First-principles data

Within r2SCAN+rVV10, a surface Al atom (bonded to 6 Ni and 2 Al, and to O of the adsorbate; 0.2 Å above the adsorbate-free surface's top heavy atom) beside reacted MoOCl4 (split into Cl3MoO (on Al and Ni) and Cl (on Al and Ni)) on bare NiAl (110) substrate (1.08 nm⁻² coverage) (remark: other products may be lower) is found to have a shortest Al–Ni bond length of 2.45 Å, a d_max(Al–Ni) of 2.67 Å, a bond distance R(Al–Al) of 2.89 Å and an Al–O bond length to the adsorbate of 1.90 Å.